Computed values

According to r2SCAN+rVV10, a Co atom (in C6H5CoO; bonded to 6 C, and to 3 Al of the surface) of the adsorbed product of the step CoCp(CO)2 → Co(C5H5)(CO)* + CO* on pristine aluminum (111) substrate (surface coverage 0.91 nm⁻²) (remark: the product may have lower forms) has a minimum Co–C bond length of 1.70 angstrom, a distance from Co to its farthest bonded C neighbor of 2.13 angstrom, a shortest Co–Al bond length to the surface of 2.53 angstrom, a maximum Co–Al bond distance to the substrate of 2.67 angstrom and a vertical position with respect to the top non-H surface atom prior to adsorption of 2.2 angstrom.